surface obtained by adding 1.3 O atoms per nm² to bare Ru(0001), recoil ejection of RuO from the surface, collective kick of the RuO unit (shared ligands in) along the surface normal, outward, 9 Ru–Ru and 2 O–Ru bonds to the surface, Ru at −1.09 Å relative to the highest atom, 0.76 nm² cell, 0 K, one 10.3 eV trajectory, departing species = kicked atoms with ligands that went along, minus any shed | r²SCAN molecular dynamics | kinetic energy associated with the fragment's normal velocity at 167.72 fs: 0.70 eV
bare Al(111), C atom (in C5H5Co; bonded to H, 2 C and Co; one of 5 alike) of the adsorbed product of the step CoCp2 → Co(C5H5)* + C5H5*, coverage 0.91 per nm² | RPBE ΔSCF on r²SCAN+rVV10 geometries (remark: its lab check passed, but had no case like this; the product may have lower forms) | C 1s core-level binding energy relative to E_F (calibrated against one experimental peak): 284.68 eV
short-circuited stack of SrO-terminated SrRuO3(001) bottom electrode, tetragonal P4mm PbTiO3 (001) film and Ir(001) top electrode, film 17 cation planes thick, TiO2-terminated, cubic perovskite SrRuO3 and fcc Ir both strained to fit the film, abrupt interfaces and a single domain, polarized downward | TASK on r²SCAN+rVV10 geometries (remark: the same calculation in HSE06 missed its lab check; carriers spilled into the film in r2SCAN+rVV10, so barriers and fields reflect a pinned band edge, not the interface) | electron barrier height for polarization directed away from the interface: 0.72 eV | φ_Bn at the interface where P points from the film into the electrode: -0.40 eV | E_F − E_V at the interface that the polarisation points away from: 1.79 eV | Schottky barrier for holes Φ_Bp (P toward the contact): 2.92 eV
α-quartz SiO2 [P3221], Al on Si's site next to Zr on Si's site, charge 0, spin 1/2, about C1 symmetry, nucleus: O with 2 Si at 1.61 to 1.62 Å, 4.75 Å from the atom with the most spin | DD-PBE0 on HSE06 geometries (remark: HSE06, which gave the structure, may spread the hole too far) | ¹⁷O isotropic hyperfine coupling constant: -0.50 MHz | anisotropic ¹⁷O hyperfine coupling constant b (A∥ = a + 2b): -1.88 MHz | ¹⁷O quadrupolar coupling constant C_Q: -5.29 MHz | spin density integrated over the atom's Voronoi cell: 0.009 electrons
silyl-transfer reaction Ta(CH3)3Cl2 + Si2H6 → Ta(SiH3)(CH3)2Cl2 + SiH3CH3 in the gas phase | ωB97M-V//ωB97X-D3(BJ) (remark: not checked against measurements) | H(products) − H(reactants) at 298 K: -4.3 kJ mol⁻¹ | Δ_rG(100 °C, 1 bar): -7.9 kJ mol⁻¹ | Δ_rG(200 °C, 1 bar): -8.9 kJ mol⁻¹ | Δ_rG(300 °C, 1 bar): -9.8 kJ mol⁻¹ | Δ_rG(400 °C, 1 bar): -10.7 kJ mol⁻¹
Ge (Fd-3m) with Cd on 0.781% of the Ge sites (3.4×10²⁰ cm⁻³), periodic array of neutral dopants, at the undoped r2SCAN lattice, no spin-orbit coupling, conduction band edge taken at L | TASK on r²SCAN geometries (remark: not checked against measurements) | conduction band energy at the Γ point with respect to the CBM in the pristine host: -0.077 eV | Γ-valley energy relative to the conduction band edge (doped minus undoped): 0.001 eV | energy of the Δ valley (0.81 of the way from Γ to X) above the conduction band minimum in the undoped host: 0.439 eV | doping-induced shift of the conduction band valley at 0.81 of the way from Γ to X relative to the band edge: -0.002 eV
freestanding HfO2 membrane with (-111) faces and 6 cation layers, derived from the monoclinic P21/c polymorph, 2 H2O on each face, 2 La_Hf + 1 V_O per 44 Å² cell, dopants in the subsurface cation layer | r²SCAN+rVV10 (remark: not checked against measurements; sensitive to the arrangement of H) | change in vacuum-level offset upon doping (face nearer the dopants minus far face): -0.33 eV
hydroxylated monoclinic HfO2(001) with 7.6 bridging OH per nm², ordered monolayer of the aminosilane C8H21NSi (O-H* + R-SiMe2(NMe2) → O-SiMe2R* + HNMe2, R = butyl), 2.53 molecules/nm², 2 per cell | rev-vdW-DF2 (remark: this kind of calculation missed its lab check; such tilts were far too large) | average tail tilt angle from the surface normal: 29.5 deg